Calculated properties

hexagonal TmFe6Sn6 (space group P6/mmm)
functional: r²SCAN
average volume per atom: 17 A^3/atom

tetragonal UNiC2 (space group P4/nmm)
functional: r²SCAN
average volume per atom: 11 A^3/atom

ScNiSn2 (space group Cmcm)
functional: r²SCAN
average volume per atom: 19 A^3/atom

orthorhombic Sr2Au2Pb (space group Cmmm)
functional: r²SCAN
average volume per atom: 29 A^3/atom

tetragonal Sr2La2CuTi3O12 (space group P4/mmm)
functional: r2SCAN+U
average volume per atom: 13 A^3/atom

monoclinic Ti2V2N3 (space group C2/m)
functional: r²SCAN
average volume per atom: 10 A^3/atom

monoclinic Zr2Rh4In3 (space group C2/m)
functional: r²SCAN
average volume per atom: 18 A^3/atom

hexagonal MnPtZn (space group P-62m)
functional: r²SCAN
average volume per atom: 15 A^3/atom